DFT results

[rev-vdW-DF2] Mo((CH3)3CN)2(CH3NCH2)(N(CH3)2) adsorbed on Mo(111) (remark: this method missed its lab check): formation energy relative to Mo(s), CH4(g), NH3(g) and H2(g) = 5.47 eV
[transition-state theory on r²SCAN+rVV10] amorphous Y2Si2O7, reaction Si-O + H2O → Si-OH + H-O of one molecule with one Si-O bond, at one 1.57 Å bond picked for a low transition state, with the attacked Si bonded to 4 O, and the leaving O to 1 Si and 1 Y at an angle of 139° to the bond (remark: not checked against measurements; a learned potential made the glass; other bonds change too; the search is unsure in glasses with a metal; the highest of 2 saddles; includes the molecule's move from another atom, where it may react more easily; rough, as the saddle's unstable mode wasn't resolved; the attacked bond doesn't fully break; a higher saddle may lie on the way; no tunnelling or back reaction): common logarithm of the rate constant in s⁻¹ at T = 400 °C, given a molecule neighboring the bond = 4.8, common logarithm of the rate constant in s⁻¹ at T = 900 °C, given a molecule neighboring the bond = 8.2
[PBE0-D3(BJ)//ωB97X-D3(BJ)] gaseous PO2H, name: hydridodioxophosphorus (remark: not checked against measurements): VIE = 12.68 eV, adiabatic ionization energy = 12.23 eV, electron affinity (adiabatic) = 1.32 eV, E(neutral) − E(anion) at the anion's equilibrium geometry = 2.33 eV
[DD-r²SCAN] diamond cubic Si, carbon–vacancy pair (CSi–VSi), spin-polarized, total moment 0 μB at charge state 0 and 1 μB at charge state -1 (remark: the spin is unsure; may be a broken-symmetry spin state; such barriers missed their lab check, and real ones can be far lower): Marcus barrier for electron capture in charge state 0 = 0.40 eV, hole capture barrier from Marcus theory (initial charge state -1) = 0.58 eV
[PBE0-D3(BJ)//ωB97X-D3(BJ)] gas-phase electron-impact dissociative ionization OsO2Cl2 + e⁻ → Cl⁺ + OsO2Cl + 2e⁻ (remark: not checked against measurements): E_th (thermochemical, 0 K) = 15.52 eV
[ωB97X-D3(BJ)] gaseous RuCp(allyl)⁻, doublet, anion of: (allyl)(cyclopentadienyl)ruthenium: Hirshfeld charge on Ru = 0.22 e, Cp ligand charge (Hirshfeld) = -0.57 e, allyl ligand charge (Hirshfeld) = -0.65 e, Hirshfeld N_α − N_β for the Ru atom = 0.74, total Hirshfeld spin population of the C5H5 fragment = 0.13, Hirshfeld spin population on the allyl ligand = 0.13
[RPBE//rev-vdW-DF2] the reaction BF* + H* → HF* + B* on Ir(211) (remark: not checked against measurements): ΔE_rxn (species adsorbed separately) = 1.71 eV
[RPBE-D3//r²SCAN+rVV10] TiF4 adsorbed on β-Si3N4(0001) with 6.0 NH2 and 6.0 NH per nm², coverage 0.67 per nm², intact (remark: not checked against measurements): electronic adsorption energy ΔE_ads, exothermic negative = -1.08 eV
[HSE06 + Boltzmann transport with a constant mean free path] cubic perovskite SrNbO3 [Pm-3m], r2SCAN structure (remark: the same calculation in r2SCAN missed its lab check): effective carrier density derived from the magnitude of the averaged Hall coefficient at 295 K = 2.02 ×10²² cm⁻³, Hall mobility μ_H at 295 K per nanometer of mean free path = 2.09 cm²/Vs
[r²SCAN+rVV10] P-doped amorphous SiO2 (PSG) with eight Si atoms for every P atom (simulation cell Si32P4O74), one Ne atom, deepest energy well in a single cell, centered 2.96 Å from the closest atom of the undisturbed matrix, with a closest contact of 2.96 Å between Ne and O (remark: not checked against measurements; the glass is a bond-switching model): incorporation energy E_inc (free-gas reference, negative means bound) = -0.15 eV, zero-point energy (ZPE) contribution to the energy of solution = 0.01 eV
[ωB97X-D3(BJ)] gaseous StBu⁻, singlet, anion of: tert-butanethiyl radical: Hirshfeld charge on each CH3 group = -0.09 e, stockholder (Hirshfeld) charge on the C atom that carries no H = -0.11 e, Hirshfeld charge on S = -0.62 e
[PBE0-D3(BJ)/SMD//B3LYP-D4] aqueous cleavage of the Si-C bond of Si(OH)3-C2H5 (a cluster model of a low-k film, as made or after a plasma) by water, 3 further explicit waters, in pure water, dissociative path (remark: this method missed its lab check; no saddle was found, so a constrained structure stands in for it): ΔG_TS2 relative to the free reactants (Si-O bond forming, T = 25 °C) = 131.6 kJ/mol
[RPBE ΔSCF on r²SCAN+rVV10 geometries] bare Co(0001), Cl atom (in Cl3Mo; bonded to Mo, and to Co of the surface; one of 2 alike) of the adsorbed product of the step MoCl4* → MoCl3* + Cl* (earlier: MoCl5 dissociates at its bond to Cl), coverage 1.19 per nm² (remark: not checked against measurements; the product may have lower forms): Cl 2p3/2 XPS chemical shift referenced to Cl bonded to H in the free HCl molecule after addition of the adsorbate-free surface's work function = -4.06 eV
[ωB97X-D3(BJ)] gaseous SbHBr2, name: dibromohydridoantimony: zero-point energy correction = 0.242 eV
[optB88-vdW//r²SCAN+rVV10] bare W(110), reaction AlMe2(OiPr) → AlMe(OiPr)* + Me* (AlMe2(OiPr) = isopropoxodimethylaluminium), 1.13 nm² cell (remark: r2SCAN+rVV10 missed its lab check on barriers; an unconfirmed saddle): energy barrier with respect to the adsorbed state = 0.04 eV, apparent barrier (transition state vs. separated reactants) = -2.54 eV
[rev-vdW-DF2] Au on Pt's site beside a vacancy of Se in free-standing monolayer 1T-PtSe2 (remark: depends on the cell's size; not checked against measurements): binding energy E_b (neutral defects, positive = bound) = 0.79 eV
[harmonic transition-state theory on RPBE//rev-vdW-DF2] decomposition of adsorbed Rh(CH3C(CH2)CH3)(PF3)2 to adsorbed Rh(PF3)2 and CH3C(CH2)CH3 species on the Al/Rh-terminated (110) surface of RhAl (remark: no saddle was found on the path): common logarithm of the rate constant of the back reaction in s⁻¹ per site, at 300 °C and unit coverages = 9.7
[DFT-PBEsol] orthorhombic YRuSi [Pnma], DFT-r2SCAN optimised structure, b_0 < a_0 < c_0: average Fermi velocity = 2.82 ×10⁵ m/s
[DFT-r2SCAN] Σ3 (112)[1-10] symmetric tilt CSL boundary in CsCl-type RuAl with Ru substituted by Ag, most favorable segregation site, 1 solute per 0.87 nm² (remark: the host has moments that may be an artifact): distance from the Ag solute to the nearest Al atom = 2.65 angstrom, distance from the Ag solute to the nearest Ru atom = 2.96 angstrom, Bader charge on the Ag solute atom = -0.98 e, silver solute atomic volume from Voronoi analysis = 14.9 Å³
[ωB97M-V//r²SCAN+rVV10] Hf(NMe2)4 adsorbed on bare Si0.5Ge0.5(100), with buckled dimers (p(2×2)), coverage 0.82 per nm², intact (remark: the same calculation in r2SCAN+rVV10 missed its lab check; one random arrangement of the alloy; a bond of the surface opens): electronic adsorption energy ΔE_ads, exothermic negative = -4.52 eV
[DFT-r2SCAN] amorphous In-Zn-O with In:Zn = 1:1, Zn atom (bonded to 4 O; 3.68 Å from the defect) at an O vacancy holding one H (charge -1; as H on metal; the missing O was bonded to 1 In and 3 Zn; nearest metals Zn at 1.8 Å, Zn at 2.1 Å, In at 2.2 Å, Zn at 2.4 Å and Zn at 3.3 Å) (remark: not checked against measurements; a learned potential made the glass; it may ionize in a larger cell; metals trap two of the electrons, and in HSE06 such forms are almost never as stable as charge +1; without the cell's charged background, about 0.2 eV higher per unit of positive charge; with the core hole its sign may differ): initial-state Zn 1s binding energy relative to the average for zinc in the defect-free film = -0.13 eV, defect-induced initial-state shift in the Zn 1s binding energy of the same atom = 0.06 eV
[LDA on PBEsol geometries] cubic CoSi [P2_13], vacancies created by randomly removing Co atoms, 6% of Co sites, equivalent to 3.1 per 100 total lattice sites: density of states at the Fermi level = 0.19 states/(eV atom)
[r²SCAN+rVV10] (001)-oriented SrRuO3/P4mm-BaTiO3/SrRuO3 heterostructure with RuO2-terminated electrodes under short-circuit boundary conditions, 17 cation planes thick, ending in BaO, cubic perovskite SrRuO3 strained to fit the film, abrupt single-domain model, with Sr in place of all the outermost cations at its top interface, polarized toward the top interface, planes counted from the interface that the polarization points away from (remark: not checked against measurements): g(E_F) for cation layer 1 = 0.025 per eV per cation, g(E_F) for cation layer 2 = 0.026 per eV per cation, g(E_F) for cation layer 3 = 0.00094 per eV per cation, g(E_F) for cation layer 4 = 0.0011 per eV per cation, g(E_F) for cation layer 5 = 2e-05 per eV per cation, g(E_F) for cation layer 6 = 6e-05 per eV per cation
[LDA on r²SCAN+rVV10 geometries] V_Al–O_N complex at the 180° (10-10) domain wall in wurtzite AlN, IDB* zigzag inversion boundary, net charge -2 on the defect, crystal coordinates (0.333, 0.667, 0) and (-0.333, 0.333, 0) in the non-polar parent cell, defect density on the wall 1 per 93 Å², wall moving as a whole flat front (remark: not checked against measurements): activation energy for motion of an equal area of pristine domain wall = 2.976 eV
[r²SCAN+rVV10] a-Ta2O5 (4.7 OH/nm²), reaction O-H* + Ru(EtCp)2 → O-Ru(EtCp)* + EtCpH (Ru(EtCp)2 = bis(ethylcyclopentadienyl)ruthenium), simulation cell cross-section 1.27 nm² (remark: this method missed its lab check on barriers; one patch of a glass that a learned potential made; the slab has a lower form): energy barrier with respect to the adsorbed state = 1.54 eV, apparent barrier (transition state vs. separated reactants) = 0.13 eV
[RPBE//r²SCAN+rVV10] α-cristobalite SiO2(101) with 4.9 single silanols per nm², etch step (*O)2(*S)SiF + HF(g) → (*O)(*S)SiF2 + *OH (HF breaking the Si-O back bond; S in place of one of the site's O neighbours), 1.63 nm² cell (remark: r2SCAN+rVV10 missed its lab check on barriers): reaction barrier with respect to the adsorbed reactant = 1.71 eV, energy of the transition state relative to the isolated reactants = 1.29 eV, activation barrier in the reverse direction = 0.89 eV
[r²SCAN+rVV10] ZrO2 (polar orthorhombic, Pca2_1) co-doped with Gd on 3.12% and Ga on 3.12% of cation sites, with charge-compensating vacancies on 1.56% of the O sublattice, fully relaxed, one Zr30GdGaO63 special quasirandom structure (SQS), single-domain, x_1 along the long axis and x_3 along P, with P referenced to fluorite (remark: not checked against measurements): elastic stiffness coefficient c11 (Voigt notation) = 336 GPa, elastic stiffness coefficient c22 (Voigt notation) = 385 GPa, elastic stiffness coefficient c33 (Voigt notation) = 380 GPa, elastic stiffness coefficient c23 (Voigt notation) = 130 GPa, elastic stiffness coefficient c13 (Voigt notation) = 108 GPa, elastic stiffness coefficient c12 (Voigt notation) = 144 GPa
[r²SCAN+rVV10//rev-vdW-DF2] the reaction (Cp)* → cyclo[CCHCHCHCH]* + H* on Rh(111) precovered with 3.0 I per nm², 1.01 nm² cell (remark: the same calculation in rev-vdW-DF2 missed its lab check on clean surfaces' barriers; the slab's lower magnetic state isn't used): energy barrier for the surface reaction from the adsorbed initial state = 1.21 eV, transition-state energy relative to the separately adsorbed products = 0.55 eV, E_TS(covered) − E_TS(clean), both relative to the gas phase = 0.23 eV
[r²SCAN+rVV10] Ca/Si co-doped zinc-blende GaN (4.17% Ca and 4.17% Si, as fractions of cation sites), fully relaxed, single Ga44Ca2Si2N48 SQS: average QTAIM atomic charge of Ga = 1.65 e, average QTAIM atomic charge of Si = 3.13 e, average QTAIM atomic charge of Ca = 1.42 e, average QTAIM atomic charge of N = -1.70 e
[DD-PBE0 on HSE06 geometries] 4H-SiC [P6_3mc], titanium-vacancy pair (TiSi–VSi), 4H polytype, charge -3, spin 1/2, on the hexagonal site of Si and the quasi-cubic site of Si, about C1 symmetry, nucleus: Si with 4 C at 1.83 to 1.91 Å, 1.83 Å from the atom with the most spin, the higher in isotropic coupling's size of 2 such: atomic spin population (Voronoi partitioning) = 0.009 electrons
[DFT-r2SCAN] wurtzite GaN, platinum interstitial defect (Pt_i), spin-polarized, total moment 0 μB at charge state +2 and 1 μB at charge state +1 (remark: other motions may carry the capture; such barriers missed their lab check, and real ones can be far lower): Marcus barrier for electron capture in charge state +2 = 0.66 eV
[PBEsol on rescaled r²SCAN geometries] Zr [P63/mmc], interstitial O, under 1 bar of O2, if no compound forms (remark: the same calculation in r2SCAN missed its lab check on heats of solution; beyond the dilute limit, so only a formal value): log₁₀ solubility of O (O/host atomic ratio) at 100 °C = 73.1, log₁₀ solubility of O (O/host atomic ratio) at 400 °C = 38.5, log₁₀ solubility of O (O/host atomic ratio) at 800 °C = 22.5